DFT results

infinite-layer CaCoO$_{2}$ (P4/mmm), under uniaxial strain of +1.6% in the [100] direction
functional: BLYP+U
density of states at the Fermi level: 0.296 states/eV per atom
Fermi-surface average of v$_{F}$: 3.997 10⁵ m/s
spin polarisation in the vicinity of the Fermi level: -64.90 %
largest atomic spin magnetic moment: 2.409 μB

BaSrNb$_{2}$O$_{6}$ (P4/mmm)
functional: r²SCAN
density of states at the Fermi level: 0.250 states/eV per atom